Task: estimate the DFT (r2SCAN) result for Tb2Ni2Sn in Immm.
Answer: bulk modulus B 97 GPa

Task: estimate the r²SCAN+rVV10 result for GdYPt in Pnma.
Answer: bulk modulus B 75 GPa

Task: estimate the DFT (LDA) result for L21 ScPd2Al.
Answer: bulk modulus B 158 GPa

Task: estimate the DFT (r2SCAN) result for Sc4GeSe3 in I4/mmm.
Answer: bulk modulus B 85 GPa

Task: estimate the DFT (r2SCAN) result for half-Heusler MnPdSb.
Answer: bulk modulus B 103 GPa

Task: estimate the r²SCAN+rVV10 result for Cs4BaCl6 in R-3c.
Answer: bulk modulus B 15 GPa

Q: What does r²SCAN+rVV10 give for AgMgInSe3 in I-42d?
A: The bulk modulus B is 52 GPa.

Q: What does DFT (r2SCAN) give for Ni21In2P6 in Fm-3m?
A: The bulk modulus B is 203 GPa.